At the r²SCAN on r²SCAN+rVV10 geometries level, a Hf atom (in C8H22HfN3; bonded to 3 N, and to 2 O of the surface) of the adsorbed product of the step O-Hf(NEt2)3* + NH3 → O-Hf(NH2)(NEt2)2* + HNEt2 (earlier: Hf(NEt2)4 binds at O-H and loses NEt2 as HNEt2) on hydroxylated α-cristobalite SiO2(101) (single silanols, 4.9 OH/nm²) (coverage 0.61 per nm²) (remark: the product may have lower forms) shows a net Bader charge of the hafnium atom in the ground state of 2.44 e, a net Bader charge of the core-ionized hafnium atom, core-hole charge included of 2.48 e and an increase in the adsorbate's Bader electron population with the core hole (an overestimate of the charge transfer) of 0.22.
According to r²SCAN with HSE06 band edges, the point defect H_O in β-Ga2O3 (on the 4i site with 3 Ga neighbours at a mean 1.87 Å) (remark: a charge may not be stable; a further charge may be stable; this method missed its lab check) has a highest stable charge state of 1 e and a lowest value of q among the stable charge states of -1 e.
At the r²SCAN with semicore states level, an O atom (bonded to 4 Zn at 1.87 to 2.26 Å) in indium zinc oxide (amorphous, 1 In per 3 Zn) (defect-free, quenched sample 3) (remark: such values missed their lab check; a learned potential made the glass) shows a ¹⁷O QCC (C_Q) of 1.78 MHz.
According to r²SCAN, an O vacancy in amorphous In-Ga oxide (In:Ga = 2:1) (180-atom sample no. 3, Fermi level at the conduction band minimum, against ½O2) (remark: a learned potential made the glass; not checked against measurements) has an E_form,min + E_mig (long-range), charge +2 of 2.27 eV.
At the PW6B95-D3(BJ)//ωB97X-D3(BJ) level, the homogeneous gas reaction AlH(CH3)2 + OH → Al(CH3)2 + H2O (abstraction route) (remark: the same calculation in ωB97M-V missed its lab check on activation energies; the saddle lies below the separated products) shows an enthalpy barrier at 298 K with respect to the free reactants on the doublet potential energy surface of -156.0 kJ/mol.
According to optB88-vdW//r²SCAN+rVV10, tricarbonyl(2,3-dimethylbutadiene)ruthenium adsorbed on AlN(0001) fully covered by NH2 and NH3 in a 3:1 ratio, one per top Al site (1.00 nm² cell) (remark: not checked against measurements; the polar slab has an unscreened field) has a molecular ΔE_ads (negative for binding) of -0.80 eV.
At the r²SCAN level, an In atom (bonded to 5 O; 2.77 Å from the defect) at interstitial H (charge +1; as a hydroxyl; nearest metals Ga at 2.4 Å, Ga at 2.6 Å, In at 2.7 Å, In at 2.8 Å and In at 2.8 Å) in InGaZnO4 with an amorphous structure (remark: such values missed their lab check, which had only other elements; a learned potential made the glass) shows a C_Q(¹¹⁵In) of 137 MHz and an asymmetry parameter of the nuclear quadrupole interaction of 0.79.
At the ωB97M-V/C-PCM//B3LYP-D4 level, H3O⁺-assisted hydrolysis of Ge(OH)2F–OGe(OH)3 (a cluster mimicking GeO2) at the Ge–O bond in water (3 further explicit waters, etchant at 1 mol/L, associative path) (remark: this method missed its lab check; probably too high, as the hydronium must stay beside the bond) shows a Gibbs free energy of the reactant complex relative to the separated reactants at 25 °C of 42.3 kJ/mol, a ΔG‡(TS1) vs. separated reactants (Ge–O formation, 25 °C) of 54.8 kJ/mol, a Gibbs energy change from the separated reactants to the first intermediate (adduct) at 25 °C of 30.6 kJ/mol, a G(TS2) − G(separated reactants) for H transfer at 25 °C of 50.2 kJ/mol, a G_rel of intermediate 2 (adduct, 25 °C, reference: reactants at infinite separation) of 44.6 kJ/mol and a free energy of adduct intermediate IM3 with respect to the isolated reactants at 25 °C of 36.3 kJ/mol.
According to r²SCAN ΔSCF on HSE06 geometries, a Si atom (bonded to 4 C at 1.83 to 1.89 Å; 2.7 Å from the defect's centre; 5.0 Å into the 4H-SiC from the interface) at interstitial C (charge +2; 7.3 Å into the 4H-SiC from the interface) in a stack of SiO2/4H-SiC(11-20) interface (remark: atoms' shifts narrowly missed their lab check; one small model of the interface; the frozen core made Si's shifts 12% too large in test molecules) has a Si 2p core-level shift (CLS) referenced to the same atom in the defect-free cell of 1.20 eV.
According to r²SCAN, interstitial H next to interstitial H in cubic BAs [F-43m] (charge 0, C3v symmetry, atom: the defect's H nearest to As, with 1 As and 1 B as neighbours) (remark: the cell may be too small) has a largest eigenvalue of the on-site force-constant matrix (all other atoms held fixed) of 16.9 eV/Å², an on-site IFC (intermediate axis, other atoms fixed) of 1.54 eV/Å², a minimum principal value of the onsite force-constant tensor Φ_ii (all other atoms clamped) of 1.54 eV/Å² and a harmonic ZPE(H) − ZPE(D) of 61 meV.
According to r²SCAN ΔSCF, a Zn atom (neighbours O at 1.92, 1.96 and 1.98 Å; H at 1.68 Å; nearest metal Zn at 2.89 Å; 1.68 Å from the defect) at an O vacancy holding one H (charge -1; as H on metal; the missing O was bonded to 1 In and 2 Zn; nearest metals Zn at 1.9 Å, Zn at 1.9 Å, In at 2.5 Å, Zn at 3.0 Å and Ga at 3.1 Å) in amorphous mixed oxide of indium, gallium and zinc in the atomic proportions 1:1:4 (remark: not checked against measurements; a learned potential made the glass; metals trap two of the electrons, and in HSE06 such forms are almost never as stable as charge +1; includes a lasting rearrangement of the glass; without the cell's charged background, about 0.2 eV higher per unit of positive charge) has a Zn 2p binding energy relative to the average for zinc in the defect-free film of 0.14 eV.
According to TASK on r²SCAN geometries, 3C-SiC:Sn (F-43m, 0.926% of Si sites, [Sn] = 4.5×10²⁰ cm⁻³) (periodic array of neutral dopants, at the undoped r2SCAN lattice, no spin-orbit coupling) (remark: the same calculation in HSE06 missed its lab check) has a computed change in the gap between the host-like VBM and CBM on doping of 0.000 eV.